[HSE06 hybrid DFT] MgO [Fm-3m], B on Mg's site next to N on O's site, charge -1, spin 1/2, about Cs symmetry, nucleus: Mg with 5 O at 2.02 to 2.15 Å, 1 N at 2.09 Å and 1 B at 2.38 Å, 2.38 Å from the atom with the most spin (remark: this charge is never the stable one; the isotropic part lacks core polarization): isotropic ²⁵Mg hyperfine coupling a = -5.82 MHz, axial ²⁵Mg hyperfine coupling b (A∥ = a + 2b) = -0.15 MHz